OH-terminated α-cristobalite SiO<sub>2</sub>(101) with 4.9 single Si-OH groups per nm², band of the bend of OH bonded to Hf (mixed with the torsion of OH bonded to Si; Hf-O stretch of OH bonded to Hf; one mode per cell) at the reacting site after the step Hf-O-H* + ZrCl4 → Hf-O-ZrCl3* + HCl (earlier: HfCl4 binds at O-H and loses Cl as HCl, then H2O replaces the grafted group's Cl with OH, releasing HCl (three times)), slab model with a cell area of 1.6 nm² by r²SCAN+rVV10 (remark: the product may have lower forms) → share of the named motion in the band 59 %
bare Si(100), with buckled dimers (p(2×2)), band of the skeletal bend at N bonded to two C and Hf (mixed with the motion of the slab's own bonds; skeletal bend at Hf bonded to three N and two Si; 2 modes per cell) at the reacting site after the step Hf(NEtMe)4 → Hf(NEtMe)3* + NEtMe*, 1.2 nm² cell by r²SCAN+rVV10 (remark: the product may have lower forms) → share of the named motion in the band 31 %